Task: estimate the HISS result for an O dangling bond (backed by one Si) with added H near the interface of SiO2 on Si(111) (4.2 Å into the amorphous SiO2 from interface 1) (remark: one site in one model; the defect moves or rebonds away from this site; its rebonding leaves an atom further out short of a bond; a lower structure may be missing; the same calculation in HSE06 missed its lab check).
Answer: ΔE_pass (molecular H2 reference, EF at Si midgap, negative if exothermic) -0.44 eV